HSE run on P vacancy with added O near the interface of Al₂O₃ on In-terminated InP(001), 2.0 Å inside InP from interface 1, the cation-terminated top InP (001) surface capped by Al₂O₃ (remark: one site in one model; a metastable level; includes a wider rearrangement of the stack; this method missed its lab check) finished: E_t − E_v (+1/0), InP = 1.32 eV, E_t − E_v (0/-1), InP = 0.79 eV